Simulation summary

Task: estimate the ωB97M-V//ωB97X-D3(BJ) result for the gas-phase dissociation CrCp(OH)⁻ → CrCp⁻ + OH (remark: not checked against measurements).
Answer: energy of dissociation at 0 K 4.18 eV

Task: estimate the ωB97M-V//ωB97X-D3(BJ) result for the gas-phase dissociation BCl2(hmds)⁺ → BCl(hmds) + Cl⁺ (hmds: bis(trimethylsilyl)amido) (remark: not checked against measurements).
Answer: energy of dissociation at 0 K 9.51 eV

Q: What does ωB97M-V//ωB97X-D3(BJ) give for the gas-phase dissociation Sb(tBu)Cl2⁻ → Sb(tBu)Cl + Cl⁻ (remark: not checked against measurements)?
A: The energy of dissociation at 0 K is 1.36 eV.

Q: What does ωB97M-V//ωB97X-D3(BJ) give for the gas-phase dissociation SbH2(OSiMe3)⁺ (in loosely held pieces) → SbH(OSiMe3) + H⁺ (remark: not checked against measurements)?
A: The energy of dissociation at 0 K is 7.85 eV.

Q: What does ωB97M-V//ωB97X-D3(BJ) give for the gas-phase dissociation Sn(tBu)(NMe2)⁺ → Sn(tBu) + NMe2⁺ (rearranged) (remark: not checked against measurements)?
A: The energy of dissociation at 0 K is 1.38 eV.

Task: estimate the ωB97M-V//ωB97X-D3(BJ) result for the gas-phase dissociation La(OH)(OEt)2⁻ → La(OH)(OEt)⁻ + OEt (remark: not checked against measurements; a structure keeps a stray imaginary mode).
Answer: energy of dissociation at 0 K 4.35 eV

Task: estimate the ωB97M-V//ωB97X-D3(BJ) result for the gas-phase dissociation CoEt(CO)4⁺ → CoEt(CO)3 + CO⁺ (remark: not checked against measurements; the double hybrid and the other functionals disagree).
Answer: energy of dissociation at 0 K 7.84 eV

Task: estimate the ωB97M-V//ωB97X-D3(BJ) result for the gas-phase dissociation Ti(MeCp)H3⁺ (rearranged) → Ti(MeCp)H2⁺ (rearranged) + H (remark: not checked against measurements; unsure, as CCSD(T) disagrees).
Answer: energy of dissociation at 0 K 1.03 eV

Q: What does ωB97M-V//ωB97X-D3(BJ) give for gas-phase fragmentation of the VCl₃(NiPr₂)⁻ anion to Cl⁻ and neutral VCl₂(NiPr₂) (remark: not checked against measurements)?
A: The energy of dissociation at 0 K is 2.58 eV.

Task: estimate the ωB97M-V//ωB97X-D3(BJ) result for the unimolecular decomposition of the isolated, weakly bound Mo(CO)₅(PH₃)⁻ complex to Mo(CO)₅⁻ and PH₃ (remark: not checked against measurements).
Answer: energy of dissociation at 0 K 0.11 eV

Q: What does ωB97M-V//ωB97X-D3(BJ) give for the gas-phase dissociation SbMe2Ph⁺ → SbMePh⁺ + CH3 (remark: not checked against measurements)?
A: The energy of dissociation at 0 K is 1.86 eV.

Task: estimate the ωB97M-V//ωB97X-D3(BJ) result for the gas-phase dissociation TeMe(NiPr2)⁻ (in loosely held pieces) → Te(NiPr2) + CH3⁻ (remark: not checked against measurements).
Answer: energy of dissociation at 0 K 2.39 eV

Task: estimate the ωB97M-V//ωB97X-D3(BJ) result for the gas-phase dissociation Zr(NMe2)3(OSiH3)⁻ → Zr(NMe2)3⁻ + SiH3O (remark: not checked against measurements; the ion is at best metastable).
Answer: energy of dissociation at 0 K 5.48 eV

Q: What does ωB97M-V//ωB97X-D3(BJ) give for the gas-phase dissociation WCl5(OSiMe3)⁺ → WCl5 + OSiMe3⁺ (rearranged) (remark: not checked against measurements; the ion is at best metastable)?
A: The energy of dissociation at 0 K is -0.12 eV.

Task: estimate the ωB97M-V//ωB97X-D3(BJ) result for the gas-phase dissociation Co(NMe2)2⁺ → Co(NMe2) + NMe2⁺ (rearranged) (remark: not checked against measurements; a ground state's spin is unsure; spin-contaminated).
Answer: energy of dissociation at 0 K 1.77 eV

Task: estimate the ωB97M-V//ωB97X-D3(BJ) result for the gas-phase dissociation LaCp2(SH)⁺ → LaCp(SH)⁺ + Cp (remark: not checked against measurements).
Answer: energy of dissociation at 0 K 1.70 eV